Within GGA-PBEsol, an indium-on-aluminum substitution (In_Al) (site 3 of 3) in ordered Ba0.5Sr0.5Al4 (C2/m) (1 out of 24) is found to have a substitution energy of -0.06 eV.
Mg substituting for Tl in Li3TlTe3 (Pm-3m) (1 in 8) was studied in GGA-PBE (remark: doubtful), where its substitution energy equals -1.19 eV.
Within PET-OMat-S (machine-learned potential), an iron-on-nickel substitution (Fe_Ni) in NiZnAl4 (I422) (1 out of 4) is found to have a substitution energy of 0.53 eV.
Within GGA-PBEsol, Ta substituting for Hf in HfFe2 (Fd-3m) (1 in 8) is found to have a substitution energy of 0.45 eV.
Within GGA-PBE, a selenium-on-nitrogen substitution (Se_N) in β-GaN (1 out of 16) (remark: doubtful) is found to have a substitution energy of 2.55 eV.
Within GGA-PBE, a fluorine-on-oxygen substitution (F_O) (6-fold site) in hexagonal La2O3 (P-3m1) (+1% (0001) epitaxial strain, dopant fraction 1/18) (remark: doubtful) is found to have a substitution energy of 0.60 eV.
A gallium-on-aluminum substitution (Ga_Al) (next to 9 Al and 2 Ru) in RuCuAl12 (Amm2) (1 out of 48) was studied in r²SCAN, where its substitution energy equals 0.29 eV.
Within optB88-vdW, a tin-on-aluminum substitution (Sn_Al) (site 1 of 4) in Ti2NbAl9 (C2/m) (1 out of 18) (remark: doubtful: it includes the strain energy of another functional's geometry) is found to have a substitution energy of 1.18 eV.
An antimony-on-selenium substitution (Sb_Se) in HfSeTe (P3m1) (1 out of 9) was studied in PBE+D3(BJ), where its substitution energy equals 2.11 eV.
A cadmium-on-indium substitution (Cd_In) (site 2 of 4) in ordered In0.8Al0.2P (Cm) (1 out of 12) was studied in GGA-PBEsol, where its substitution energy equals 0.93 eV.
An antimony-on-molybdenum substitution (Sb_Mo) in ordered W0.5Mo0.5S2 (P-3m1) (1 out of 8) was studied in PBE+D3(BJ), where its substitution energy equals 5.63 eV.
A zinc-on-gallium substitution (Zn_Ga) in A15 Nb3Ga (1 out of 8) was studied in GGA-PBEsol, where its substitution energy equals 0.87 eV.
Sn substituting for As (4-fold site) in YCuAs2 (P4/nmm) (1 in 16) was studied in optB88-vdW (remark: doubtful: it includes the strain energy of another functional's geometry), where its substitution energy equals 1.49 eV.
Within MACE-MPA-0 (machine-learned potential), a boron-on-carbon substitution (B_C) in zeta-Fe2N-type W2C (1 out of 8) is found to have a substitution energy of -0.08 eV.
Within PET-OMat-S (machine-learned potential), an antimony-on-silicon substitution (Sb_Si) in orthorhombic PdSi (1 out of 16) is found to have a substitution energy of 0.89 eV.
Within r²SCAN, a tellurium-on-arsenic substitution (Te_As) in Al6AsP2Sb3 (Cm) (1 out of 4) (remark: doubtful: it includes the strain energy of another functional's geometry) is found to have a substitution energy of 0.91 eV.